Computed values

Compound  Theory  Ni-H distance (new bond in the first product) [Å]  Ni-H Mayer bond order (new bond in the first product)  Hirshfeld charge on the Ni in the first product [e]  Ge-Cl distance (new bond in the second product) [Å]  Ge-Cl Mayer bond order (new bond in the second product)  Hirshfeld charge on the Ge in the second product [e]
exchange reaction NiCl<sub>2</sub>(g) + GeH<sub>4</sub>(g) → NiHCl(g) + GeH<sub>3</sub>Cl(g)  ωB97X-D3(BJ)  1.52  0.96  0.42  2.15  1.01  0.33